Computed values

compound, system, theory, remark, stable charge across the gap of amorphous InGa3Zn2O8 [e]
interstitial H near the a-Al₂O₃/a-InGa₃Zn₂O₈ interface, "0.6 Å into the amorphous InGa3Zn2O8 from interface 1, bonded to 1 O at charge +1, bonded to 1 Ga + 1 Zn at charge -1", TASK, one site in one model; shallow levels aren't counted, 1
an O vacancy near the interface of amorphous HfO2 on amorphous InGa3Zn2O8, "5.8 Å into the amorphous HfO2 from interface 1, at a site bonded to 4 Hf", HISS, one site in one model; shallow levels aren't counted; a lower structure may be missing, 2